Computed values

We ran PBEsol on HfZrCS (R3m, No. 160) and found that its mean density of states in a window of roughly ±0.2 eV centred on EF is 0.098 states/eV per atom, its isotropic shear modulus μ (Hill approximation) is 132.6 GPa, its E_Hill is 321.1 GPa, its elastic modulus C11 is 338.6 GPa, its elastic modulus C12 is 89.61 GPa and its elastic modulus C13 is 115.2 GPa.
When Sc3RuCo2Sn3 (P-62m) is calculated with PBEsol, the mean density of states in a window of roughly ±0.2 eV centred on EF is 0.693 states/eV per atom, the spin polarisation near the Fermi level is -0.59 %, the isotropic shear modulus μ (Hill approximation) is 52.62 GPa, the E_Hill is 138.7 GPa, the elastic modulus C11 is 208.2 GPa and the elastic modulus C12 is 120.1 GPa.
When an intermetallic MoIr₈(100) slab (I4/mmm, No. 139) (12.2-Å-thick slab) is calculated with HSE06, the mean density of states in a window of roughly ±0.2 eV centred on EF is 0.659 states/eV per atom.
When the (101) surface of Hf4ZnGa (P4/mcc) (8.1 Å film) is calculated with PBEsol, the mean density of states in a window of roughly ±0.2 eV centred on EF is 1.082 states/eV per atom.
We ran HISS on a (100) slab of intermetallic MnAl₃ (around 9 angstroms thick, outermost aluminum swapped out for indium) and found that its mean density of states in a window of roughly ±0.2 eV centred on EF is 0.329 states/eV per atom, its spin polarisation near the Fermi level is 21.10 % and its largest local spin magnetic moment μ_spin is 3.934 μ_B.
When an intermetallic Pt₇Ag₄(100) slab (C2/m, No. 12) (8.9-Å-thick slab) is calculated with r2SCAN+SOC, the mean density of states in a window of roughly ±0.2 eV centred on EF is 0.877 states/eV per atom.
We ran r2SCAN on the (100) surface of Sr2CaZn9 (C2/m) (13.5 Å film) and found that its mean density of states in a window of roughly ±0.2 eV centred on EF is 0.476 states/eV per atom.
We ran HSE06 on the (001) surface plane of hafnium niobium nitride Hf₄NbN₅ (I4/m, No. 87) (4.5-Å-thick slab) (remark: doubtful) and found that its mean density of states in a window of roughly ±0.2 eV centred on EF is 0.244 states/eV per atom.
We ran PBEsol on the (112̄0) surface plane of lanthanum gold arsenide LaAuAs (P6₃/mmc, No. 194) (4.4-Å-thick slab) and found that its mean density of states in a window of roughly ±0.2 eV centred on EF is 0.620 states/eV per atom.
We ran PBEsol on the (100) surface of CeAu4Zn2 (I4/mmm) (10.4 Å film) (remark: doubtful) and found that its mean density of states in a window of roughly ±0.2 eV centred on EF is 1.903 states/eV per atom.
We ran r2SCAN on an intermetallic Co₄NiAl₅(110) slab (P4/mmm, No. 123) (8.0-Å-thick slab) and found that its mean density of states in a window of roughly ±0.2 eV centred on EF is 0.563 states/eV per atom.
We ran BEEF-vdW on intermetallic SrAg₂Zn (R3̄m, No. 166) and found that its mean density of states in a window of roughly ±0.2 eV centred on EF is 0.446 states/eV per atom and its average Fermi velocity is 7.550 10⁵ m/s.
We ran PBEsol on an intermetallic PtAgCu₂(112̄0) slab (R3̄m, No. 166) (5.4-Å-thick slab) (remark: doubtful) and found that its mean density of states in a window of roughly ±0.2 eV centred on EF is 0.449 states/eV per atom.
When an intermetallic MnRhPtAl(110) slab (F4̄3m, No. 216) (6.4-Å-thick slab) is calculated with r2SCAN, the mean density of states in a window of roughly ±0.2 eV centred on EF is 0.396 states/eV per atom, the spin polarisation near the Fermi level is -5.95 % and the largest local spin magnetic moment μ_spin is 4.224 μ_B.
When a triclinic CuWO₄(110) slab (P1̄, No. 2) (6.9-Å-thick slab) is calculated with PBEsol (remark: not the ground state), the mean density of states in a window of roughly ±0.2 eV centred on EF is 0.248 states/eV per atom, the spin polarisation near the Fermi level is -83.99 % and the largest local spin magnetic moment μ_spin is 0.658 μ_B.
We ran SCAN+rVV10 on a freestanding sheet of zirconium titanium telluride ZrTi₂Te₆ (P3̄1m, No. 162) (1-layer-thick film) and found that its mean density of states in a window of roughly ±0.2 eV centred on EF is 0.428 states/eV per atom.
We ran PBEsol on intermetallic Nb₈Mn (I4/mmm, No. 139) and found that its mean density of states in a window of roughly ±0.2 eV centred on EF is 1.147 states/eV per atom.
We ran TASK on an intermetallic HfRuGa(101̄0) slab (P6̄2m, No. 189) (6.1-Å-thick slab) and found that its mean density of states in a window of roughly ±0.2 eV centred on EF is 0.889 states/eV per atom.
When an intermetallic Au₅CuSn₆(112̄0) slab (P3̄1m, No. 162) (7.4-Å-thick slab) is calculated with HSE06 (remark: doubtful), the mean density of states in a window of roughly ±0.2 eV centred on EF is 0.482 states/eV per atom.
When the (110) surface plane of tantalum tungsten vanadium carbide Ta₂W₂VC₅ (I4/mmm, No. 139) (4.4-Å-thick slab) is calculated with PBEsol, the mean density of states in a window of roughly ±0.2 eV centred on EF is 0.626 states/eV per atom.
We ran r2SCAN+rVV10 on the (010) surface plane of silver nickel gallium fluoride Ag₂NiGaF₈ (Cmmm, No. 65) (7.4-Å-thick slab) and found that its mean density of states in a window of roughly ±0.2 eV centred on EF is 0.290 states/eV per atom, its spin polarisation near the Fermi level is 82.96 % and its largest local spin magnetic moment μ_spin is 1.527 μ_B.
We ran HSE06 on an intermetallic Co₄Ni(010) slab (Immm, No. 71) (7.0-Å-thick slab) (remark: doubtful: the cells may be in different spin or electronic states, so their differences needn't come from the stated change) and found that its mean density of states in a window of roughly ±0.2 eV centred on EF is 0.206 states/eV per atom, its spin polarisation near the Fermi level is 5.33 % and its largest local spin magnetic moment μ_spin is 2.097 μ_B.
When intermetallic Sc₄Ru₂ZnGa (R3̄m, No. 166) is calculated with PBEsol, the mean density of states in a window of roughly ±0.2 eV centred on EF is 0.564 states/eV per atom, the isotropic shear modulus μ (Hill approximation) is 43.55 GPa, the E_Hill is 116.8 GPa, the elastic modulus C11 is 189.0 GPa, the elastic modulus C12 is 94.39 GPa and the elastic modulus C13 is 84.25 GPa.
We ran optB88-vdW on the (110) surface of HfTi4C5 (I4/mmm) (8.7 Å film) and found that its mean density of states in a window of roughly ±0.2 eV centred on EF is 0.169 states/eV per atom.